First-principles data

- double perovskite NiMnSc₂O₆: r2SCAN+U V/N 9.9 A^3/atom